With PBEsol, we obtain for gallium antimonate in #216 a m$_e$* of 0.29 m_e.

Calculations on CaMg$_2$H$_6$ in #123 with EV93 yield a m$_e$* of 0.58 m_e.